First-principles data

With linear response in PBEsol, we obtain for antiperovskite Cr3GaN (Pm-3m) an electron-phonon coupling parameter λ_el-ph of 0.56.